Calculated properties

| formula | space group | system | functional | remark | ballistic conductance G with a rigid -0.2 eV shift of the Fermi level [G₀] | ballistic conductance G with a rigid -0.1 eV shift of the Fermi level [G₀] | ballistic conductance G with a rigid +0.1 eV shift of the Fermi level [G₀] | ballistic conductance G with a rigid +0.2 eV shift of the Fermi level [G₀] |
|---|---|---|---|---|---|---|---|---|
| OsSi | No. 221 | freestanding 0.48-nm-diameter nanowire oriented along the [110] direction, 6-atom Os3Si3 repeat unit, axial transport at 300 K | PBEsol + non-self-consistent spin-orbit coupling on rescaled r2SCAN geometries | not checked against measurements; partly reconstructed from the ideal cut; very sensitive to the Fermi level | 1.26 | 1.02 | 2.12 | 2.86 |